Relaxed structures from a DFT study of Ti on B's site in Al7BN8 (Cm)

They can include metastable forms and reference structures, such as a clean host or a free molecule. Learned potentials proposed many of the starting structures, and made any amorphous part.

A periodic cell (Al42B5N48Ti, charge -2, net moment 1 μB), relaxed in DD-RSH-CAM with forces of up to 0.17 eV/Å left:
96
Lattice="9.7657 0 0.0055 4.8829 -9.1373 0.0027 -0.0177 0 -10.5579" pbc="T T T"
Al 9.873 -9.121 -10.534
Al 4.99 -6.1 -10.538
N 12.884 -6.082 -10.522
N 3.104 -0.008 -10.49
Al 7.366 -7.59 -9.668
N 10.392 -7.576 -9.656
Al 7.375 -4.52 -9.709
Al 2.485 -1.575 -9.718
N 5.516 -1.545 -9.698
Al 7.385 -1.548 -9.74
N 5.48 -7.638 -9.618
Al 12.255 -7.571 -9.639
Al 2.488 -4.606 -9.64
N 10.376 -4.587 -9.624
N 5.488 -4.55 -9.648
N 10.371 -1.519 -9.633
N 3.135 -1.715 -7.971
Al 4.885 -7.601 -7.85
Al 9.903 -7.546 -7.881
N 8.033 -7.435 -7.92
Al 4.949 -4.599 -7.87
Al 9.821 -4.538 -7.851
N 7.91 -4.388 -7.869
Al 5.025 -1.593 -7.922
N 7.848 -1.629 -7.882
Al 9.753 -1.563 -7.865
N 12.737 -7.487 -7.776
N 3.034 -4.767 -7.79
B 7.34 -3.05 -7.079
N 5.545 -6.101 -6.998
N 10.604 -6.062 -6.989
B 12.224 -6.095 -6.986
Al 7.39 -5.966 -6.972
Al 2.49 -3.152 -6.975
N 5.698 -3.079 -7.045
N 10.417 -3.04 -6.975
N 0.579 -0.015 -7.019
Ti 2.654 -0.033 -7.014
N 5.422 -0.01 -6.991
Al 7.348 -0.03 -6.957
N 7.845 -3.035 -5.62
N 12.775 -6.099 -5.393
Al 4.911 -6.085 -5.265
N 3.147 -3.033 -5.254
Al 5.049 -3.048 -5.261
Al 9.892 -6.079 -5.237
N 8.011 -6.044 -5.228
Al 9.709 -3.039 -5.221
Al 0.058 -0.008 -5.234
Al 4.963 -0.007 -5.159
N 7.947 -0.042 -5.21
N 7.983 -9.11 -5.044
N 5.526 -4.59 -4.364
N 10.417 -4.552 -4.363
Al 2.518 -4.542 -4.358
N 10.405 -1.522 -4.355
N 5.491 -7.595 -4.345
N 10.412 -7.601 -4.323
Al 12.277 -7.648 -4.331
Al 7.384 -7.521 -4.257
Al 7.452 -4.451 -4.284
Al 2.512 -1.571 -4.267
Al 7.453 -1.642 -4.265
N 5.548 -1.536 -4.33
Al 4.949 -7.647 -2.558
Al 5.016 -4.572 -2.582
Al 9.761 -4.516 -2.605
Al 9.756 -1.568 -2.59
Al 5.016 -1.538 -2.558
N 12.808 -7.669 -2.495
Al 9.839 -7.564 -2.55
N 3.083 -4.436 -2.527
N 3.08 -1.691 -2.458
N 7.926 -7.519 -2.444
N 7.875 -4.905 -2.426
N 7.877 -1.169 -2.403
Al 7.48 -3.047 -1.905
N 10.569 -9.089 -1.714
B 12.235 -9.06 -1.692
N 5.689 -6.133 -1.713
B 7.361 -6.145 -1.683
N 10.431 -6.039 -1.716
Al 12.267 -6.043 -1.7
B 2.498 -3.061 -1.716
N 5.603 -3.059 -1.731
N 10.647 -3.05 -1.722
N 0.667 -0.035 -1.719
Al 2.504 -0.036 -1.688
N 3.019 -3.091 -0.153
N 12.771 -9.083 -0.085
N 7.871 -6.099 -0.115
N 8.037 -3.045 -0.067
Al 9.768 -6.074 -0.01
Al 4.922 -3.058 -0.038
Al 9.901 -3.055 -0.004
Al 0.015 -0.006 -0.002

A periodic cell (Al42B5N48Ti, charge -3, net moment 2 μB), relaxed in DD-RSH-CAM with forces of up to 0.17 eV/Å left:
96
Lattice="9.7657 0 0.0055 4.8829 -9.1373 0.0027 -0.0177 0 -10.5579" pbc="T T T"
N 7.979 -9.128 -10.49
N 7.995 -3.059 -10.524
Al 9.866 -3.042 -10.536
Al 4.983 -0.016 -10.536
N 10.407 -7.596 -9.707
Al 12.266 -7.589 -9.738
Al 7.369 -7.549 -9.708
Al 2.486 -4.618 -9.709
Al 2.48 -1.561 -9.676
N 5.514 -1.559 -9.669
N 5.48 -7.619 -9.639
N 10.362 -4.593 -9.645
N 5.486 -4.549 -9.627
Al 7.368 -4.536 -9.631
Al 7.368 -1.568 -9.642
N 10.353 -1.505 -9.62
N 8.06 -7.308 -8.036
N 3.173 -1.806 -7.999
Al 4.87 -7.589 -7.86
Al 9.885 -7.538 -7.928
N 12.721 -7.503 -7.884
N 3.021 -4.77 -7.874
Al 4.928 -4.598 -7.852
Al 9.82 -4.549 -7.864
Al 4.996 -1.597 -7.892
N 7.907 -4.35 -7.782
N 7.838 -1.652 -7.782
Al 9.759 -1.537 -7.842
B 12.221 -6.096 -7.082
N 5.369 -9.133 -7.016
Ti 7.566 -9.121 -6.998
N 10.294 -9.129 -6.989
Al 12.228 -9.107 -6.952
N 5.531 -6.096 -6.982
N 10.585 -6.061 -7.04
Al 7.374 -5.985 -6.989
Al 2.507 -3.177 -6.993
N 5.719 -3.076 -6.992
B 7.334 -3.034 -6.996
N 10.423 -3.045 -6.999
N 12.73 -6.103 -5.619
N 7.892 -3.032 -5.394
N 8.02 -6.101 -5.253
Al 9.923 -6.096 -5.264
Al 9.793 -3.051 -5.267
Al 4.928 -9.134 -5.242
Al 9.823 -9.129 -5.15
N 12.811 -9.092 -5.193
Al 4.827 -6.103 -5.233
N 3.119 -3.09 -5.234
Al 5 -3.054 -5.247
N 3.117 -0.014 -4.921
N 5.507 -7.616 -4.356
N 5.524 -4.584 -4.371
Al 7.393 -4.592 -4.364
N 10.403 -4.551 -4.363
Al 7.386 -7.565 -4.253
N 10.432 -7.595 -4.325
Al 12.33 -7.491 -4.261
Al 2.564 -4.688 -4.295
Al 2.498 -1.606 -4.253
N 5.529 -1.542 -4.323
Al 7.387 -1.489 -4.332
N 10.364 -1.544 -4.338
Al 4.863 -7.569 -2.595
Al 9.886 -7.598 -2.559
Al 4.869 -4.624 -2.612
Al 9.889 -4.568 -2.584
Al 4.944 -1.575 -2.556
Al 9.827 -1.493 -2.555
N 7.956 -4.693 -2.532
N 7.922 -1.468 -2.493
N 12.753 -7.97 -2.395
N 7.952 -7.429 -2.444
N 2.985 -4.231 -2.437
N 3.031 -1.63 -2.435
Al 12.357 -6.089 -1.91
N 5.546 -9.102 -1.721
Al 7.384 -9.098 -1.689
N 5.755 -6.085 -1.725
B 7.377 -6.07 -1.71
N 10.479 -6.077 -1.73
N 5.539 -3.101 -1.72
Al 7.376 -3.094 -1.701
B 2.477 -2.997 -1.687
N 10.561 -3.011 -1.713
B 7.346 -0.076 -1.689
N 5.677 -0.05 -1.72
N 7.892 -6.036 -0.169
N 12.915 -6.091 -0.07
N 2.979 -3.048 -0.135
N 7.89 -0.055 -0.091
Al 4.901 -9.133 0
Al 5.013 -6.083 -0.005
Al 9.795 -6.086 -0.034
Al 4.877 -3.059 -0.01

A periodic cell (Al42B5N48Ti, charge -2, net moment 3 μB), relaxed in DD-RSH-CAM with forces of up to 0.14 eV/Å left:
96
Lattice="9.7657 0 0.0055 4.8829 -9.1373 0.0027 -0.0177 0 -10.5579" pbc="T T T"
Al 9.878 -9.131 -10.536
Al 4.994 -6.089 -10.54
N 12.89 -6.083 -10.53
Al 9.884 -3.058 -10.547
N 3.107 -0.006 -10.504
Al 7.369 -7.57 -9.694
N 10.408 -7.586 -9.678
Al 12.262 -7.578 -9.655
Al 7.371 -4.521 -9.671
Al 2.491 -1.584 -9.714
N 5.532 -1.545 -9.7
Al 7.387 -1.55 -9.705
N 5.479 -7.629 -9.63
Al 2.488 -4.608 -9.636
N 10.37 -4.595 -9.624
N 5.484 -4.542 -9.638
N 10.367 -1.516 -9.636
N 8.064 -7.324 -8.018
N 3.184 -1.831 -8.042
Al 4.882 -7.602 -7.851
Al 9.886 -7.542 -7.901
Al 4.938 -4.589 -7.86
Al 5.007 -1.603 -7.923
Al 9.763 -1.544 -7.856
N 12.726 -7.487 -7.793
N 3.026 -4.789 -7.787
Al 9.817 -4.546 -7.848
N 7.908 -4.36 -7.829
N 7.844 -1.641 -7.847
N 5.54 -6.095 -7.001
N 10.606 -6.065 -6.993
B 12.218 -6.102 -7.002
Al 7.387 -5.976 -7
Al 2.497 -3.154 -7.001
N 5.715 -3.077 -7.02
B 7.337 -3.043 -7.042
N 10.419 -3.043 -6.987
N 0.503 -0.004 -7.021
Ti 2.698 -0.009 -7.017
N 5.41 -0.007 -6.993
Al 7.342 -0.015 -6.963
N 7.864 -3.038 -5.521
N 12.771 -6.101 -5.391
Al 4.901 -6.095 -5.276
Al 9.888 -6.093 -5.251
N 3.131 -3.04 -5.257
Al 5.024 -3.044 -5.263
Al 9.744 -3.038 -5.253
Al 0.056 0 -5.252
N 8.003 -6.076 -5.245
Al 4.931 -0.007 -5.16
N 7.935 -0.022 -5.21
N 7.993 -9.133 -4.923
N 5.513 -4.592 -4.367
N 10.394 -4.553 -4.366
Al 2.505 -4.549 -4.373
N 5.482 -7.594 -4.341
N 10.412 -7.6 -4.323
Al 12.27 -7.638 -4.336
Al 7.378 -7.547 -4.257
Al 7.414 -4.529 -4.34
Al 2.497 -1.58 -4.261
Al 7.42 -1.572 -4.306
N 5.544 -1.542 -4.328
N 10.377 -1.531 -4.348
Al 4.954 -7.635 -2.56
Al 9.838 -7.576 -2.557
Al 4.987 -4.568 -2.588
Al 9.803 -4.546 -2.597
Al 4.984 -1.546 -2.565
Al 9.799 -1.542 -2.577
N 12.81 -7.706 -2.495
N 7.896 -4.812 -2.48
N 3.064 -4.453 -2.54
N 3.058 -1.709 -2.451
N 7.922 -7.471 -2.442
N 7.9 -1.258 -2.439
Al 7.439 -3.046 -1.806
N 10.575 -9.114 -1.728
B 12.237 -9.101 -1.701
N 5.695 -6.106 -1.725
B 7.364 -6.102 -1.7
N 10.433 -6.055 -1.714
Al 12.27 -6.067 -1.7
B 2.491 -3.068 -1.712
N 5.582 -3.062 -1.725
N 10.618 -3.055 -1.725
N 0.675 -0.02 -1.721
Al 2.514 -0.019 -1.696
N 7.866 -6.063 -0.155
N 3.001 -3.102 -0.177
N 12.779 -9.109 -0.107
Al 9.765 -6.084 -0.004
Al 4.903 -3.052 -0.022
N 8.034 -3.048 -0.03
Al 0.025 -0.002 0.001
